Simulation summary

zinc-blende GaP (F-43m), Cd on Ga's site, in its lowest form at each charge / DD-r2SCAN (remark: not checked against measurements) / diagonal component of the isotropic elastic dipole tensor, P_11 = P_22 = P_33 (charge state -1, E_F at VBM, positive for lattice expansion): 5.0 eV
zincblende boron monoarsenide, vanadium substitutional on boron, lowest formation energy configuration for each q / r²SCAN (remark: not checked against measurements) / principal value of the isotropic elastic dipole tensor, P, for q = 0 (positive = expansive): 15.6 eV